First-principles data

Crystal & Case & Theory & Remark & Ground-state spin multiplicity \\
\hline
gaseous ZrCpH & name: (cyclopentadienyl)hydridozirconium & ωB97M-V//ωB97X-D3(BJ) & - & 3 \\
gaseous WCp(CO)2(NO)⁺ & cation of: dicarbonyl(cyclopentadienyl)(nitrosyl)tungsten & ωB97M-V//ωB97X-D3(BJ) & - & 2 \\
gaseous SiH2I & - & ωB97M-V//ωB97X-D3(BJ) & - & 2 \\
gaseous Ni(EtCp)⁻ & anion of: (ethylcyclopentadienyl)nickel & ωB97M-V//ωB97X-D3(BJ) & a ground state's spin is unsure & 3 \\
gaseous AlEt2⁻ & anion of: diethylaluminium & ωB97M-V//ωB97X-D3(BJ) & - & 1 \\
gaseous SiMeF & name: fluoro(methyl)silicon & ωB97M-V//ωB97X-D3(BJ) & - & 1 \\
gaseous Ir(dmae)2⁺ & cation of: bis(2-dimethylaminoethoxo)iridium & ωB97M-V//ωB97X-D3(BJ) & - & 1 \\
gaseous RuMe4⁺ & cation of: tetramethylruthenium & ωB97M-V//ωB97X-D3(BJ) & - & 2 \\